Computed values

Compound, System, Functional, Substitution energy [eV]
ferroelectric orthorhombic hafnium oxide, "substitutional nitrogen impurity at the oxygen site (3-fold site), sublattice concentration 1/16", MACE-MPA-0 (machine-learned potential), 5.1